{"compound": "Li3 Tl1", "space_group": "#225", "system": "neutral lithium-site vacancy (V_Li) (next to 8 Li), supercell size: 32 atoms, chemical potential limit: Li-rich", "method": "r²SCAN", "formation energy [eV]": 0.8}